First-principles data

GAM predicts that Y5SeP4 (R-3m) (remark: doubtful: it includes the strain energy of another functional's geometry) has an enthalpy of formation of -1.14 eV atom⁻¹.
PBEsol predicts that V2CSb (P63/mmc) has an electronic density of states near the Fermi level (within about 0.2 eV) of 1.022 states/eV per atom, a G_VRH of 59.14 GPa, a Hill-averaged Young's modulus of 158.4 GPa, a stiffness matrix element C11 of 249.8 GPa, a stiffness matrix element C12 of 135.7 GPa and a stiffness matrix element C13 of 112.5 GPa.
PBEsol predicts that RaMoF6 (#166) (-2% biaxial strain parallel to (11-20)) has a volume per atom of 15.1 A^3/atom.
GW (G0W0 from HSE06) predicts that Ba3PbO5 (#215) has a theoretical band-gap energy of 2.37 eV.